First-principles data

* trigonal Sn₂SiS₂Se₄ (space group P3m1, No. 156), under 1 GPa pressure: optB88-vdW volume 23.3 Å3/atom
* monoclinic Cu₂HgSiSeS₂Te (space group Cm, No. 8), under uniaxial strain of -1.5% in the [100] direction: HSE06 unit-cell edge length a 8.053 Å, lattice constant b 8.059 Å, lattice parameter c 6.762 Å, mass density 5.824 g/cm^3, average nearest-neighbor distance 2.312 Å, d_min(Se–first shell) 2.291 Å